First-principles data

α-In2Se3-type In2Se2Te QL, atomic order Se-In-Se-In-Te (bottom first), reaction coordinate s = path length over all atoms, coherent switching at fixed lattice starting with the fourfold metal below and sixfold above, polar form: fourfold metal below by r²SCAN+rVV10 (remark: not checked against measurements; rough, as the gap is nearly or fully closed) -> middle-anion height above the mean metal plane at s = 2.72 Å -0.05 Å, middle-anion height above the mean metal plane at s = 3.12 Å -0.15 Å, middle-anion height above the mean metal plane at s = 3.52 Å -0.24 Å, middle-anion height above the mean metal plane at s = 3.91 Å -0.32 Å, middle-anion height above the mean metal plane at s = 4.29 Å -0.38 Å, middle-anion height above the mean metal plane at s = 4.68 Å -0.42 Å